Simulation summary

PBEsol+DMFT gives ScNbCo4 (F-43m) (+1% biaxial strain in the (110) plane) a maximum long-time d-shell magnetic moment in the paramagnetic phase of 0.252 Bohr magnetons, a highest instantaneous on-site magnetic moment of the d electrons of 1.775 Bohr magnetons and a quasi-particle mass in units of the bare band mass of 1.441.

PBEsol+DMFT gives iron diboride (Pnma) a maximum long-time d-shell magnetic moment in the paramagnetic phase of 0.000 Bohr magnetons and a highest instantaneous on-site magnetic moment of the d electrons of 1.649 Bohr magnetons.

PBEsol+DMFT gives Mg₃Ta₂NbN₆ (C2/m) a maximum long-time d-shell magnetic moment in the paramagnetic phase of 0.139 Bohr magnetons, a highest instantaneous on-site magnetic moment of the d electrons of 1.590 Bohr magnetons and a quasi-particle mass in units of the bare band mass of 1.066.

PBEsol+DMFT gives BaAuNiGa (R3m) a maximum long-time d-shell magnetic moment in the paramagnetic phase of 0.118 Bohr magnetons, a highest instantaneous on-site magnetic moment of the d electrons of 0.960 Bohr magnetons and a quasi-particle mass in units of the bare band mass of 1.221.

PBEsol+DMFT gives B31 nickel monosilicide (biaxially strained by +1.5% in the (001) plane) a maximum long-time d-shell magnetic moment in the paramagnetic phase of 0.011 Bohr magnetons, a highest instantaneous on-site magnetic moment of the d electrons of 0.975 Bohr magnetons and a quasi-particle mass in units of the bare band mass of 1.110.

PBEsol+DMFT gives Y₃Ru₂In (P4/mmm) (biaxially strained by -2% in the (110) plane) a maximum long-time d-shell magnetic moment in the paramagnetic phase of 0.061 Bohr magnetons, a highest instantaneous on-site magnetic moment of the d electrons of 1.454 Bohr magnetons and a quasi-particle mass in units of the bare band mass of 1.072.

PBEsol+DMFT predicts that ordered Ti₀.₇₅Hf₀.₂₅ (P6₃/mmc) has a maximum long-time d-shell magnetic moment in the paramagnetic phase of 0.149 Bohr magnetons, a highest instantaneous on-site magnetic moment of the d electrons of 1.662 Bohr magnetons and a quasi-particle mass in units of the bare band mass of 1.184.

PBEsol+DMFT gives HfTi2Li3 (P4/mmm) a maximum long-time d-shell magnetic moment in the paramagnetic phase of 0.871 Bohr magnetons, a highest instantaneous on-site magnetic moment of the d electrons of 1.922 Bohr magnetons and a quasi-particle mass in units of the bare band mass of 1.694.

PBEsol+DMFT predicts that VFeSb (P6₃/mmc) (uniaxial [11̄00] strain of -1.5%) has a maximum long-time d-shell magnetic moment in the paramagnetic phase of 0.662 Bohr magnetons, a highest instantaneous on-site magnetic moment of the d electrons of 2.016 Bohr magnetons and a quasi-particle mass in units of the bare band mass of 1.696.

PBEsol+DMFT predicts that TiAuAl (P6̄2m) has a maximum long-time d-shell magnetic moment in the paramagnetic phase of 0.391 Bohr magnetons, a highest instantaneous on-site magnetic moment of the d electrons of 1.696 Bohr magnetons and a quasi-particle mass in units of the bare band mass of 1.325.

PBEsol+DMFT gives TiSeTe (P6₃mc) a maximum long-time d-shell magnetic moment in the paramagnetic phase of 0.106 Bohr magnetons, a highest instantaneous on-site magnetic moment of the d electrons of 1.512 Bohr magnetons and a quasi-particle mass in units of the bare band mass of 1.154.

PBEsol+DMFT gives YScRhNi (F4̄3m) a maximum long-time d-shell magnetic moment in the paramagnetic phase of 0.083 Bohr magnetons, a highest instantaneous on-site magnetic moment of the d electrons of 1.181 Bohr magnetons and a quasi-particle mass in units of the bare band mass of 1.150.

PBEsol+DMFT gives TaRu₃ (P6₃/mmc) a maximum long-time d-shell magnetic moment in the paramagnetic phase of 0.115 Bohr magnetons, a highest instantaneous on-site magnetic moment of the d electrons of 1.537 Bohr magnetons and a quasi-particle mass in units of the bare band mass of 1.167.

PBEsol+DMFT predicts that Ni₂Si₃ (P6₃/mmc) has a maximum long-time d-shell magnetic moment in the paramagnetic phase of 0.000 Bohr magnetons, a highest instantaneous on-site magnetic moment of the d electrons of 0.970 Bohr magnetons and a quasi-particle mass in units of the bare band mass of 1.076.

PBEsol+DMFT gives LuCo (P2₁/m) a maximum long-time d-shell magnetic moment in the paramagnetic phase of 0.230 Bohr magnetons, a highest instantaneous on-site magnetic moment of the d electrons of 1.442 Bohr magnetons and a quasi-particle mass in units of the bare band mass of 1.408.

PBEsol+DMFT gives Nb2V2CN3 (P3m1) a maximum long-time d-shell magnetic moment in the paramagnetic phase of 0.228 Bohr magnetons, a highest instantaneous on-site magnetic moment of the d electrons of 1.725 Bohr magnetons and a quasi-particle mass in units of the bare band mass of 1.208.

PBEsol+DMFT gives CoMnO₃ (R3) (constrained to the CoNbO₃ lattice) a maximum long-time d-shell magnetic moment in the paramagnetic phase of 3.047 Bohr magnetons and a highest instantaneous on-site magnetic moment of the d electrons of 3.214 Bohr magnetons.

PBEsol+DMFT predicts that PtRuNi₂Si₂ (P4mm) has a maximum long-time d-shell magnetic moment in the paramagnetic phase of 0.276 Bohr magnetons, a highest instantaneous on-site magnetic moment of the d electrons of 1.479 Bohr magnetons and a quasi-particle mass in units of the bare band mass of 1.310.

PBEsol+DMFT predicts that TiTa2Nb3N6 (P3m1) has a maximum long-time d-shell magnetic moment in the paramagnetic phase of 0.225 Bohr magnetons, a highest instantaneous on-site magnetic moment of the d electrons of 1.571 Bohr magnetons and a quasi-particle mass in units of the bare band mass of 1.207.

PBEsol+DMFT predicts that Ti3Co2Cu (P4/mmm) (-3% biaxial strain in the (001) plane) has a maximum long-time d-shell magnetic moment in the paramagnetic phase of 0.430 Bohr magnetons, a highest instantaneous on-site magnetic moment of the d electrons of 1.661 Bohr magnetons and a quasi-particle mass in units of the bare band mass of 1.492.

PBEsol+DMFT gives TiAuGa (F-43m) a maximum long-time d-shell magnetic moment in the paramagnetic phase of 0.000 Bohr magnetons and a highest instantaneous on-site magnetic moment of the d electrons of 1.626 Bohr magnetons.

PBEsol+DMFT predicts that VCrC (P3m1) has a maximum long-time d-shell magnetic moment in the paramagnetic phase of 0.177 Bohr magnetons, a highest instantaneous on-site magnetic moment of the d electrons of 1.921 Bohr magnetons and a quasi-particle mass in units of the bare band mass of 1.235.

PBEsol+DMFT predicts that BaCrNiAs₂ (I4̄m2) (biaxially strained by +1.2% in the (100) plane) has a maximum long-time d-shell magnetic moment in the paramagnetic phase of 2.330 Bohr magnetons and a highest instantaneous on-site magnetic moment of the d electrons of 3.009 Bohr magnetons.

PBEsol+DMFT gives TiV₂Ga₃ (Cmmm) a maximum long-time d-shell magnetic moment in the paramagnetic phase of 0.260 Bohr magnetons, a highest instantaneous on-site magnetic moment of the d electrons of 1.862 Bohr magnetons and a quasi-particle mass in units of the bare band mass of 1.304.

PBEsol+DMFT gives MgSc3Mn2 (P4/mmm) a maximum long-time d-shell magnetic moment in the paramagnetic phase of 1.947 Bohr magnetons, a highest instantaneous on-site magnetic moment of the d electrons of 2.609 Bohr magnetons and a quasi-particle mass in units of the bare band mass of 2.798.

PBEsol+DMFT gives Ti2CdC (P63/mmc) a maximum long-time d-shell magnetic moment in the paramagnetic phase of 0.107 Bohr magnetons, a highest instantaneous on-site magnetic moment of the d electrons of 1.575 Bohr magnetons and a quasi-particle mass in units of the bare band mass of 1.114.

PBEsol+DMFT predicts that Hf2ZrCrN2 (Amm2) has a maximum long-time d-shell magnetic moment in the paramagnetic phase of 1.638 Bohr magnetons, a highest instantaneous on-site magnetic moment of the d electrons of 2.590 Bohr magnetons and a quasi-particle mass in units of the bare band mass of 2.638.

PBEsol+DMFT predicts that W2RuPt (P4/mmm) has a maximum long-time d-shell magnetic moment in the paramagnetic phase of 0.068 Bohr magnetons, a highest instantaneous on-site magnetic moment of the d electrons of 1.513 Bohr magnetons and a quasi-particle mass in units of the bare band mass of 1.045.

PBEsol+DMFT gives Mo₃Mn (Cmmm) a maximum long-time d-shell magnetic moment in the paramagnetic phase of 2.372 Bohr magnetons and a highest instantaneous on-site magnetic moment of the d electrons of 2.973 Bohr magnetons.

PBEsol+DMFT gives ScAlRh₂ (Immm) a maximum long-time d-shell magnetic moment in the paramagnetic phase of 0.021 Bohr magnetons, a highest instantaneous on-site magnetic moment of the d electrons of 1.165 Bohr magnetons and a quasi-particle mass in units of the bare band mass of 1.030.

PBEsol+DMFT predicts that LaCoNiAs₂ (I4̄m2) (uniaxial [001] strain of -3%) has a maximum long-time d-shell magnetic moment in the paramagnetic phase of 0.426 Bohr magnetons, a highest instantaneous on-site magnetic moment of the d electrons of 1.409 Bohr magnetons and a quasi-particle mass in units of the bare band mass of 1.523.

PBEsol+DMFT predicts that PdFeOTe (P4/nmm) (uniaxial [110] strain of -1.5%) has a maximum long-time d-shell magnetic moment in the paramagnetic phase of 3.078 Bohr magnetons and a highest instantaneous on-site magnetic moment of the d electrons of 3.227 Bohr magnetons.